* Au₂Pd₇ (P-31m): DFT (r2SCAN) length of lattice vector a 4.841 Å, cell length c 6.871 Å
* AlFeIrNb (F-43m): DFT (r2SCAN) length of lattice vector a 6.108 Å, calculated density 10.72 g/cm3, mean nearest-neighbour (NN) spacing 2.645 Å, shortest interatomic distance d_min 2.645 Å
* Hf6C5 (R-3m): DFT (PBEsol) length of lattice vector a 3.585 Å, cell length c 41.97 Å
* MoS₃Te₅W₃ (P1): r²SCAN+rVV10 length of lattice vector a 3.390 Å, b-axis lattice constant 5.868 Å, cell length c 14.15 Å
* Ca₃Hf₄O₁₂Sr (Pm), point defect Sb_Ca (site 2 of 3), 1 in 6: hybrid DFT (HSE06) length of lattice vector a 5.664 Å, b-axis lattice constant 8.062 Å, cell length c 5.756 Å, mean distance between the dopant and its 8 nearest neighbours 2.835 Å, volume change per atom 1.337 %
* CoGa₂ (I4/mmm): DFT (r2SCAN) length of lattice vector a 3.967 Å, cell length c 11.18 Å, calculated density 7.494 g/cm3, mean nearest-neighbour (NN) spacing 2.410 Å, shortest interatomic distance d_min 2.374 Å
* stannite CFTS, point defect Mn_Cu, 1 in 8: DFT (r2SCAN) (remark: not the ground state) length of lattice vector a 5.470 Å, cell length c 10.72 Å, mean distance between the dopant and its 4 nearest neighbours 2.408 Å, volume change per atom 1.795 %
* C₂N₃Zr₅ (I4/mmm): DFT (r2SCAN) length of lattice vector a 3.279 Å, cell length c 23.21 Å
* AlNiYb (P31m): DFT (PBEsol) (remark: doubtful) length of lattice vector a 6.596 Å, cell length c 4.103 Å
* HgS₄Se₂Zn₅ (P3m1), point defect P_S (site 1 of 4), 1 in 16: DFT (r2SCAN) length of lattice vector a 3.916 Å, cell length c 19.50 Å, mean distance between the dopant and its 4 nearest neighbours 2.311 Å, volume change per atom -0.134 %
* Ru6GeSi5 (Pmmm), Ag substituting for Ru (14-fold site), 1 in 12: DFT (r2SCAN) length of lattice vector a 2.944 Å, b-axis lattice constant 5.902 Å, cell length c 8.877 Å, mean distance between the dopant and its 14 nearest neighbours 2.776 Å, volume change per atom 2.288 %
* NO₃Zr₈ (C2/m): DFT (r2SCAN) length of lattice vector a 10.38 Å, b-axis lattice constant 6.573 Å, cell length c 7.700 Å
* Br₆SrTh, point defect I_Br (next to 2 Th) in a sheet, 1 in 24: hybrid DFT (HSE06) length of lattice vector a 4.405 Å, b-axis lattice constant 9.308 Å, out-of-plane distance between the outermost atoms 9.933 Å, mean distance between the dopant and its 2 nearest neighbours 3.203 Å, change in the in-plane area per atom 0.800 %
* α-Cr₂Zr, point defect Y_Zr, 1 in 8: DFT (r2SCAN) length of lattice vector a 7.119 Å, mean distance between the dopant and its 16 nearest neighbours 3.009 Å, volume change per atom 1.161 %
* F₃Sn (Fm-3m): DFT (PBEsol) length of lattice vector a 8.692 Å [experiment: a = 8.321 Å (γ, ordered ReO3 type, 497 K, neutron powder diffraction)]
* Au₅Ba₄Ge₃ (Cm): DFT (r2SCAN) length of lattice vector a 12.05 Å, b-axis lattice constant 4.674 Å, cell length c 11.70 Å
* F₄LiNa₂ (Fd-3m), point defect In_Na, 12.5% In: DFT (r2SCAN) length of lattice vector a 8.889 Å, mean distance between the dopant and its 6 nearest neighbours 2.090 Å, volume change per atom -0.012 %
* GeLa₃Pt₃ (P-1): DFT (r2SCAN) length of lattice vector a 4.254 Å, b-axis lattice constant 5.963 Å, cell length c 14.34 Å, calculated density 10.62 g/cm3, mean nearest-neighbour (NN) spacing 2.850 Å, shortest interatomic distance d_min 2.497 Å
* AgCu₂I₄ (I-4), point defect Br_I, 1 in 20: DFT (r2SCAN) length of lattice vector a 6.171 Å, cell length c 11.85 Å, mean distance between the dopant and its 3 nearest neighbours 2.529 Å, volume change per atom -0.807 %
* In7Al (Fm-3m): DFT (r2SCAN) length of lattice vector a 9.292 Å
* Ag2HgI4 (P-42m), Cd substituting for Hg, 25% Cd: hybrid DFT (HSE06) (remark: doubtful) length of lattice vector a 6.592 Å, volume change per atom 0.043 %
* AsCuIn₂S₂ (I-4m2): DFT (r2SCAN) length of lattice vector a 4.100 Å, cell length c 16.82 Å
* HgSSe₃Zn₃ (P1), point defect P_Se (next to 4 Zn), 1 in 12: DFT (r2SCAN) length of lattice vector a 3.991 Å, b-axis lattice constant 6.994 Å, cell length c 7.031 Å, mean distance between the dopant and its 4 nearest neighbours 2.309 Å, volume change per atom -0.974 %
* CaO₆Si₂Zn clinopyroxene, point defect Ga_Si, 1 in 8: DFT (r2SCAN) length of lattice vector a 9.856 Å, b-axis lattice constant 8.931 Å, cell length c 5.285 Å, mean distance between the dopant and its 4 nearest neighbours 1.833 Å, volume change per atom 0.826 %